Calculated properties

At the PW91 level, the (100) surface of YNi2Si2 (I4/mmm) (7.9 Å film) shows a density of states within about 0.2 eV of the Fermi level of 0.685 states/eV per atom.

According to PBE, a (11-20)-oriented surface of L11 PtAg (R-3m) (8.3 Å thin film) (remark: doubtful) has a density of states within about 0.2 eV of the Fermi level of 0.677 states/eV per atom.

According to LDA, a (111) surface slab of Ni (thickness ~14 Å, Pd replacing the outermost Ni atoms) has a density of states within about 0.2 eV of the Fermi level of 1.506 states/eV per atom, a spin polarisation near the Fermi level of -71.47 % and a largest spin moment on one atom of 0.671 μB.

At the PBE level, a (11-20)-oriented surface of AlB2 (P6/mmm) (9.0 Å thin film) shows a density of states within about 0.2 eV of the Fermi level of 0.178 states/eV per atom.

According to rev-vdW-DF2, FeNiB2 (P21/m) has a density of states within about 0.2 eV of the Fermi level of 0.378 states/eV per atom.

At the r2SCAN level, a (0001) surface slab of Fe3Sn (slab thickness of about 8 Å) shows a density of states within about 0.2 eV of the Fermi level of 0.807 states/eV per atom, a spin polarisation near the Fermi level of -58.54 % and a largest spin moment on one atom of 2.813 μB.

At the optB86b-vdW level, a (001) surface slab of NiSi (thickness ~11 Å, Pt replacing the outermost Ni atoms) shows a density of states within about 0.2 eV of the Fermi level of 0.326 states/eV per atom.

At the LDA level, a (11-20)-oriented surface of AlCu (R-3m) (8.3 Å thin film) (remark: doubtful) shows a density of states within about 0.2 eV of the Fermi level of 0.460 states/eV per atom.

According to LDA, an isolated sheet of TaSSe (R3m) (2 ML) has a density of states within about 0.2 eV of the Fermi level of 0.787 states/eV per atom.

According to PBE, a (10-10)-oriented surface of Al2Cu (P-3m1) (12.3 Å thin film) has a density of states within about 0.2 eV of the Fermi level of 0.348 states/eV per atom.

According to PBEsol, ZrWC (P3m1) has a density of states within about 0.2 eV of the Fermi level of 0.570 states/eV per atom, a mean Fermi velocity of 2.092 10⁵ m/s, a shear modulus (Hill average) of 68.45 GPa, a Young's modulus (Hill average) of 186.9 GPa, an elastic constant C11 of 398.2 GPa and an elastic constant C12 of 157.3 GPa.

At the WC level, the (010) surface of TiPtNiAl3 (Amm2) (5.8 Å film) shows a density of states within about 0.2 eV of the Fermi level of 0.624 states/eV per atom.